amorphous InGaZnO4 of low density (5.24 g/cm³), O atom (bonded to 2 In and 1 Ga; 3.25 Å from the defect) at an O vacancy holding two H (charge 0; as two H on metals; the missing O was bonded to 2 Ga and 1 Zn; nearest metals Zn at 1.7 Å, Ga at 2.0 Å, Ga at 2.7 Å, Zn at 2.8 Å and Zn at 3.5 Å) by HSE06 on r2SCAN geometries (remark: such values missed their lab check; a learned potential made the glass; includes a lasting rearrangement of the glass) => ¹⁷O QCC (C_Q) 4.79 MHz